First-principles data

1. gaseous BF3(py), name: trifluoro(pyridine)boron: PBE0-D3(BJ)//ωB97X-D3(BJ) (remark: not checked against measurements) vertical ionization potential 10.84 eV, adiabatic IE to a weakly bound cationic complex of fragments 9.84 eV, VEA 0.58 eV, EA (adiabatic) 1.00 eV, anion VDE 1.27 eV